Simulation summary

Si: silicon with 2 B added and 3 Si removed, in charge state −2, structure 50c876 was studied in PBEsol, where its energy difference ΔE with respect to the starting configuration equals -0.29 eV.

HfO2: polar orthorhombic HfO2 with 1 La and 2 O added, and 1 Hf removed, in charge state −1, structure 3b1dab was studied in PBEsol, where its energy difference ΔE with respect to the starting configuration equals -0.24 eV.

Within PBEsol, GaN: the GaN(10−10) surface with 2 N and 4 H added, structure 7d075b is found to have an energy difference ΔE with respect to the starting configuration of -6.70 eV.

In2O3: In2O3 with 4 O added, in charge state −2, structure 76ef74 was studied in r²SCAN, where its energy difference ΔE with respect to the starting configuration equals -0.58 eV.

SiC: 4H-SiC with 3 C added and 1 Si removed, structure 52ce0e was studied in PBEsol, where its energy difference ΔE with respect to the starting configuration equals -2.59 eV.